With DFT-HSE06, we obtain for the S_{C}–B_{Si} complex in 4H-SiC (in its lowest form at each charge) (remark: not checked against measurements) a change in defect formation energy at -1.5% volumetric strain under hydrostatic deformation, charge state 0 of 66 meV, a change in defect formation energy at +1.5% volumetric strain under hydrostatic deformation, charge state 0 of -67 meV, a change in defect formation energy at -2% biaxial strain in the (001) plane for charge state 0 of 74 meV, a change in defect formation energy at +2% biaxial strain in the (001) plane for charge state 0 of -158 meV, a formation energy at -1% strain under [100] uniaxial stress relative to the unstrained crystal, charge state 0, energetically most favourable orientation of 8 meV and a formation energy at +1% strain under [100] uniaxial stress relative to the unstrained crystal, charge state 0, energetically most favourable orientation of -38 meV.